Simulation summary

r2SCAN molecular dynamics predicts that the recoil ejection of H from the surface of Si0.5Ge0.5(100)-(2×1), with one H on each dimer atom, then modified (added O: 19.6 per nm²) (kick along the outward normal to the H atom, which has 1 H-O bond to the surface and lies 0.63 Å below the highest atom, 1.22 nm² cell at 0 K, one trajectory after a recoil of 5.672 eV) has a H kinetic energy perpendicular to the surface at 1.78 fs of 3.24 eV, a H kinetic energy perpendicular to the surface at 4.49 fs of 0.99 eV, a H kinetic energy perpendicular to the surface at 9.72 fs of 0.33 eV and a H kinetic energy perpendicular to the surface at 16.61 fs of 0.22 eV.